Computed values

Task: estimate the AM05 result for Ba2La2NaAgS6 (Amm2).
Answer: calculated band gap 2.00 eV

Task: estimate the vdW-DF result for SrPtZnSi2 (F222).
Answer: calculated band gap 0.00 eV

Task: estimate the rev-vdW-DF2 result for AlBN2 (Pm).
Answer: calculated band gap 1.57 eV

Task: estimate the MGGAC result for CsRbAu2Cl2F4 (Cm).
Answer: calculated band gap 1.76 eV

Q: What does HSE give for TaAgCu2 (I4/mmm) (on the lattice of TaRuCu2)?
A: The calculated band gap is 0.00 eV.

Q: What does AM05+SOC give for tetragonal LiAuCl₂ (I-42d)?
A: The calculated band gap is 0.90 eV.

Task: estimate the SCAN+rVV10 result for monoclinic GaAl₃PAs₃ (Cm).
Answer: calculated band gap 1.66 eV

Task: estimate the GW (G0W0 from HSE06) result for orthorhombic BaZrF₆ (Cmme).
Answer: calculated band gap 11.18 eV